1. V_O+2H complex in a-InGaO (In:Ga = 1:1), 8 sampled electron trap sites, E$_{F}$ at the CBM: DFT-HSE06 (remark: a learned potential made the glass; not checked against measurements) share of sites whose stable charge is +2 100 %
2. amorphous In-Ga-Zn oxide (In:Ga:Zn = 5:1:3), O atom (bonded to 2 In, 1 Ga and 1 Zn; 2.86 Å from the defect) at an O vacancy holding two H (charge 0; as two H on metals; the missing O was bonded to 2 In and 1 Zn; nearest metals In at 2.1 Å, In at 2.1 Å, Zn at 2.2 Å, In at 3.2 Å and Zn at 3.2 Å): DFT-r2SCAN (remark: not checked against measurements; a learned potential made the glass; with the core hole its sign may differ) initial-state O 1s binding-energy shift (relative to its element's mean in the defect-free film) 0.06 eV, initial-state O 1s binding-energy shift (relative to the same atom without the defect) 0.04 eV
3. F-doped silicon oxide (SiOF) with 7 at.% F (amorphous Si$_{36}$F$_{8}$O$_{68}$ model), reaction Si-O + HF → Si-F + H-O of one molecule with one Si-O bond, one bond selected for low E$_{TS}$, r = 1.63 Å, CN(attacked Si) = 4 O, CN(leaving O) = 2 Si, θ(Si–O–Si) = 132°: rev-vdW-DF2 on r²SCAN+rVV10 geometries (remark: not checked against measurements; the glass is a bond-switching model) energy of the molecule beside the bond before it reacts (relative to the free gas and the empty glass) -0.44 eV
4. reaction Al(Me-amd)(CH3)* → Al(CH3)* + Me-amd* on Ru(10-15), Me-amd: N,N'-dimethylacetamidinate: harmonic transition-state theory on rev-vdW-DF2 (remark: this method missed its lab check on barriers; no saddle, as the path falls straight to the products) log10 of the forward rate constant in s⁻¹ (200 °C) 12.2, log10 of the forward rate constant in s⁻¹ (300 °C) 12.3, log10 of the forward rate constant in s⁻¹ (400 °C) 12.4, log10 of the backward rate constant in s⁻¹ (300 °C, per site at unit coverages) 7.8
5. O-site Cl in amorphous In-Ga mixed oxide ([In]:[Ga] = 2:1), at an O site originally bonded to Ga at 1.85 Å, In at 2.17 Å, In at 2.18 Å, Ga at 2.23 Å, Fermi level at the conduction band minimum, against ½Cl2 and ½O2: DFT-r2SCAN (remark: a learned potential made the glass; not checked against measurements; one site in one model; in a larger cell the conduction band may take its electrons) formation energy (charge -1) 3.82 eV
6. GaN with 16.7% cation-site Sc doping in the layered-hexagonal (h-BN-type) phase, layers held planar, Ga$_{40}$Sc$_{8}$N$_{48}$ SQS supercell, one configuration, coherent with wurtzite (0001) at -3% biaxial strain: DFT (LDA) (remark: not checked against measurements) lattice constant a 3.112 Å, lattice constant c 5.698 Å
7. thermal ALD of MoSi2 on Si-terminated tetragonal MoSi2(112) from MoI4, then SiH3CH3, doses: 10 Pa for 2 s then 100 Pa for 10 s, with 5 s purges: a mean-field microkinetic model on r²SCAN+rVV10//rev-vdW-DF2 (worse than guessing on published processes) (remark: this model missed its lab check; growth from the precursor alone may be false; saturation is unsure, as dense layers rebuild the surface; a dose's limit may be the assumed depth at some temperatures; near this end, the cycles swing, perhaps falsely, and their mean is taken) lowest temperature of the ALD window (scanned from 50 to 400 °C) 325 °C, highest temperature of the ALD window (scanned from 50 to 400 °C) 325 °C
8. amorphous In2O3, In atom (bonded to 5 O; 3.13 Å from the defect) at an O vacancy (charge 0; the missing O was bonded to 3 In; nearest metals In at 1.9 Å, In at 2.4 Å, In at 3.1 Å, In at 3.7 Å and In at 3.8 Å): HSE06 on r²SCAN geometries (remark: such values missed their lab check, which had only other elements; a learned potential made the glass; the structure isn't a minimum in HSE06; it may ionize in a larger cell; includes a lasting rearrangement of the glass) quadrupole coupling C_Q of ¹¹⁵In 344 MHz
9. free-standing Al$_{2}$O$_{3}$(001) (θ parent phase, C2/m, thickness of 6 cation layers), hkl for a 11.8 × 2.9 × 5.6 Å cell, 2×1 in-plane cell, +1 H$_{2}$O per face per 34 Å²: r²SCAN+rVV10 (remark: not checked against measurements) mean bond length of OH bound to 2 cations (at the surface) 1.87 Å, mean Bader charge of OH bound to 2 cations (at the surface) -0.86 e
10. bare Mo(110), reaction C2H5O* + H2O → EtOH + OH* at a full inhibitor layer of ethanol (bound by EtOH → C2H5O* + ½ H2; 5.9 per nm²), 1.54 nm² cell, gas at 10 Pa: transition-state theory on optB88-vdW//r²SCAN+rVV10 (remark: r2SCAN+rVV10 missed its lab check on layers' densities and losses; the reference surface relaxed to a lower form) Arrhenius activation energy of desorption of the gaseous product (250 °C) 0.79 eV, log10 of the rate constant of desorption of the gaseous product in s⁻¹ (250 °C) 10.2
11. bare Si(001)-(2×1) surface, biaxial strain −1.5%, reaction Ge2H6(g) → GeH3* + GeH3* (dissociative adsorption; the two halves go to facing atoms of two dimer rows) at whichever two nearby dimer atoms give the lowest path (bare Si and bare Si), 2.29 nm² supercell: r²SCAN+rVV10 zero-point correction to the activation barrier (from the adsorbed state) 0.00 eV, zero-point correction to the transition-state energy (relative to the separated reactants) 0.01 eV, zero-point correction to the adsorption energy before reaction 0.01 eV
12. oxygen vacancy near the a-Al$_{2}$O$_{3}$/a-InGaZnO$_{4}$ interface, 2.5 Å into the amorphous InGaZnO4 from interface 2, total charge +1, reaction: H in the O vacancy → the vacancy + H on a nearby anion: DFT-r2SCAN (remark: one path at one site in one model; an end point may not be fully relaxed; may include a change elsewhere in the stack; the end is hardly a minimum; more than one step, with one saddle converged; the products have a lower arrangement; only H's modes are counted, with one too many at the saddle; not checked against measurements) zero-point correction to the forward barrier (with hydrogen) -0.018 eV, zero-point correction to the forward barrier (with deuterium) -0.013 eV, zero-point correction to the reverse barrier (with hydrogen) -0.103 eV, zero-point correction to the reverse barrier (with deuterium) -0.073 eV, zero-point correction to the reaction energy (with hydrogen) 0.085 eV, zero-point correction to the reaction energy (with deuterium) 0.060 eV
13. GeO$_{2}$/Ge(001) system with nitrogen incorporation, O atom (bonded to 2 Ge at 1.76 to 1.79 Å with an angle of 126°; 0.3 Å into the Ge from the interface) in a stack: r²SCAN ΔSCF on HSE06 geometries (remark: atoms' shifts narrowly missed their lab check; one small model of the interface; includes this model's interface dipole) core-level O 1s binding-energy shift (relative to the mean line inside the amorphous GeO2) -0.67 eV
14. intermetallic Sr$_{3}$Tl$_{5}$ (space group Cmcm), after r2SCAN structural relaxation, unit cell with b < a < c: LAK mean Fermi velocity 4.71 ×10⁵ m/s
15. solid-phase Si$_{2}$I$_{6}$, molecular crystal, space group Pnma, Z = 4: rev-vdW-DF2 mean Si-I bond length 2.464 Å, mean Si-Si bond length 2.345 Å, shortest intermolecular I-I contact 4.08 Å, shortest intermolecular I-Si contact 4.36 Å
16. zinc-blende GaP, $\mathrm{P_{i}}$ defect, charge-state-specific ground-state geometry: DFT-HSE06 (remark: not checked against measurements) transition level above the valence band top at a hydrostatic volume change of -1.5% (+1/0) 1.181 eV, transition level above the valence band top at a hydrostatic volume change of +1.5% (+1/0) 1.204 eV, transition level above the valence band top at -1% strain under uniaxial stress along [110] in the most favourable orientation (+1/0) 1.153 eV, transition level above the valence band top at +1% strain under uniaxial stress along [110] in the most favourable orientation (+1/0) 1.164 eV
17. amorphous InGaZnO_x (In/Ga/Zn molar ratio 5/1/6), Ga atom (bonded to 5 O; 3.78 Å from the defect) at an O vacancy (charge 0; the missing O was bonded to 3 In and 1 Zn; nearest metals In at 1.5 Å, Zn at 1.8 Å, In at 2.3 Å, In at 2.9 Å and Zn at 3.3 Å): DFT-r2SCAN (remark: not checked against measurements; a learned potential made the glass; with the core hole its sign may differ) initial-state Ga 1s binding-energy shift (relative to its element's mean in the defect-free film) 0.19 eV, initial-state Ga 1s binding-energy shift (relative to the same atom without the defect) 0.14 eV
18. monolayer MoS$_{2}$ sandwiched between two WS$_{2}$ monolayers in the AbA CaC AbA configuration, stacking listed bottom to top, anions in uppercase, layers strained to a common in-plane lattice constant: DFT (LDA) (remark: not checked against measurements) lattice constant 3.127 Å, electrostatic potential step (vacuum above minus below) 0.0 mV, out-of-plane 2D polarization (positive upward) 0.000 pC/m
19. binding of C$_{6}$H$_{5}$O$_{7}$³⁻ to [Ca(H$_{2}$O)$_{9}$]²⁺ in water to give [Ca(C$_{6}$H$_{5}$O$_{7}$)(H$_{2}$O)$_{5}$]⁻ and 4 H$_{2}$O, ligand, in any protonation state: citrate: r²SCAN-D4/SMD//B3LYP-D4 with no outer waters (remark: the same calculation in ωB97M-V/SMD missed its lab check; the method's mean absolute error on like measurements is 8.8 log units) log10 of the binding constant at 25 °C 16.8
20. AlH$_{2}$(CH$_{3}$O) surface species on an Al$_{3}$Ta(110) slab with aluminum termination: r²SCAN+rVV10//rev-vdW-DF2 (remark: the same calculation in rev-vdW-DF2 missed its lab check on binding energies) harmonic free energy of adsorption at 10 Pa (200 °C) -1.42 eV, harmonic free energy of adsorption at 10 Pa (300 °C) -1.15 eV, harmonic free energy of adsorption at 10 Pa (400 °C) -0.88 eV
21. gas-phase NbI$_{5}$···BH$_{3}$ adduct formed prior to ligand exchange to NbHI$_{4}$ and BH$_{2}$I, spin-zero state: r²SCAN-D4//ωB97X-D3(BJ) (remark: not checked against measurements) enthalpy at 298 K relative to the separated reactants -36.0 kJ/mol
22. bare (100) face of TiN, reaction Ru(tmm)(CO)3 → Ru(tmm)(CO)2* + CO* (Ru(tmm)(CO)3 = tricarbonyl(trimethylenemethane)ruthenium) at a full inhibitor layer of pivalic acid (bound by tBuCOOH → C5H9O2* + ½ H2; 3.9 per nm²), less one molecule per cell,, 10 Pa gas pressure, 1.78 nm² cell: transition-state theory on rev-vdW-DF2//r²SCAN+rVV10 (remark: not checked against measurements; from a constrained structure, not a true saddle; with estimated vibrations) Arrhenius activation energy of the reaction from the adsorbed state (250 °C) 2.59 eV, log10 of the rate constant of the reaction from the adsorbed state in s⁻¹ (250 °C) -13.6, log10 of the reverse rate constant in s⁻¹ (250 °C) 9.4, log10 of the forward rate per site in s⁻¹, ignoring the reverse reaction (250 °C) -25.0
23. amorphous InGaZnO$_{4}$ containing an Cl_i defect, at a site where it is a chloride anion at net charge -1, Cl bound to neighboring In at 2.64 Å and Zn at 2.64 Å, electron chemical potential at the CBM, μ_Cl = ½μ(Cl$_{2}$): DFT-HSE06 (remark: a learned potential made the glass; not checked against measurements; one site in one model) formation energy (charge -1) -1.50 eV
24. gaseous InH2F: ωB97M-V//r²SCAN+rVV10 (remark: only r2SCAN+rVV10 has a lab check's verdict) dimerisation energy (per dimer, negative if bound) -2.06 eV